{"compound": "BaWO4", "space_group": "P21/c", "system": "N on O's site, site 4e at 0.22 0.73 0.55", "method": "DFT-HSE06", "(+3/+2) charge transition level above the VBM [eV]": 0.94, "(+3/+2) charge transition level below the CBM [eV]": 4.20, "(+2/+1) charge transition level above the VBM [eV]": 1.83, "(+2/+1) charge transition level below the CBM [eV]": 3.30, "(+1/-1) charge transition level above the VBM [eV]": 2.21, "(+1/-1) charge transition level below the CBM [eV]": 2.92}
{"compound": "Ba2GeTe2Se2", "space_group": "P2_1/m", "system": "v(Ge), in the growth that favours it most", "method": "r2SCAN+rVV10 with HSE06 band edges", "formation energy E_f of the defect with charge +2 for a Fermi level at the top of the valence band [eV]": 0.89, "formation energy E_f of the defect with charge +1 for a Fermi level at the top of the valence band [eV]": 1.29, "formation energy E_f of the defect with charge 0 for a Fermi level at the top of the valence band [eV]": 1.85, "formation energy E_f of the defect with charge -2 for a Fermi level at the top of the valence band [eV]": 3.89, "formation energy E_f of the defect with charge -3 for a Fermi level at the top of the valence band [eV]": 5.72, "formation energy E_f of the defect with charge -4 for a Fermi level at the top of the valence band [eV]": 7.59}
{"compound": "Ca2SeS(10-17) slab", "space_group": "R-3m", "system": "terminated by half a layer of Se, with Ca beneath", "method": "DFT-r2SCAN", "calculated energy gap at the surface [eV]": 2.29}
{"compound": "GdAtBr2", "space_group": "C2/m", "method": "r2SCAN+rVV10", "calculated monolayer energy gap [eV]": 2.82, "calculated single-layer band gap including spin-orbit interaction [eV]": 2.19}
{"compound": "Ruddlesden-Popper barium orthostannate", "system": "N(O), site 4c at 0 0.5 0, in the growth that favours it most", "method": "r2SCAN with HSE06 band edges", "midgap formation energy [eV]": 2.53}
{"compound": "akimotoite (magnesium metasilicate)", "space_group": "R-3", "system": "Si(i)", "method": "DD-RSH-CAM", "(+1/0) charge transition level above the VBM [eV]": 7.74, "(+1/0) charge transition level below the CBM [eV]": 2.47, "(0/-2) charge transition level above the VBM [eV]": 8.36, "(0/-2) charge transition level below the CBM [eV]": 1.84}
{"compound": "Ga2TeS2", "space_group": "Cc", "system": "Te vacancy", "method": "r2SCAN+rVV10 with HSE06 band edges", "remark": "further charges may be stable", "zero-phonon line for hole capture in charge state -2 [eV]": 1.55, "reorganisation energy λ for hole capture by a centre of charge -2 [eV]": 0.33, "mean energy of the phonons coupled to hole capture by a centre of charge -2 [meV]": 27, "lower bound on the Huang–Rhys factor S for hole capture in charge state -2": 12.2, "classical barrier ΔE_b for non-radiative hole capture in the -2 charge state [eV]": 1.14, "E_em (radiative h⁺ capture, initial charge -2) [eV]": 1.22}
{"compound": "RbAuSe", "space_group": "Cmcm", "system": "H(i)", "method": "DD-RSH-CAM", "remark": "further charges may be stable", "(+1/-1) charge transition level above the VBM [eV]": 1.82, "(+1/-1) charge transition level below the CBM [eV]": 1.66}
{"compound": "BaSr3O4", "space_group": "Cmmm", "system": "O vacancy, site 4h at 0.26 0 0.5", "method": "DFT-HSE06", "remark": "further charges may be stable", "(+2/+1) charge transition level above the VBM [eV]": 2.37, "(+2/+1) charge transition level below the CBM [eV]": 1.79, "(+1/0) charge transition level above the VBM [eV]": 3.87, "(+1/0) charge transition level below the CBM [eV]": 0.30}
{"compound": "CaZn7O8", "space_group": "P3m1", "system": "v(Ca)^{0}, Ca-rich", "method": "DFT-r2SCAN", "E_f [eV]": 8.66}
{"compound": "rocksalt sodium chloride", "system": "v(Cl)^{0}, q=0, unpaired electrons: 1", "method": "RPA+ on r2SCAN's orbitals", "remark": "this method missed its lab check", "E_f relative to half a free Cl2 molecule [eV]": 5.06}
{"compound": "Cs(NH3)NH2", "space_group": "Pnma", "system": "K(Cs), in equilibrium with the phases into which the crystal would decompose", "method": "r2SCAN with HSE06 band edges", "formation energy E_f of the defect with charge +1 for a Fermi level at the top of the valence band [eV]": -0.65, "formation energy E_f of the defect with charge 0 for a Fermi level at the top of the valence band [eV]": 0.23}